Compound  Symmetry  System  Functional  Result
PbSb2  P4/nmm  -  r2SCAN+rVV10, for the best-conducting or the mean polarisation  lowest plasmon energy (best-conducting or mean polarization) 5.17 eV
GeO2 (germanium dioxide)  P2/m  (001) slab  r²SCAN  surface energy σ 1.0 J m⁻²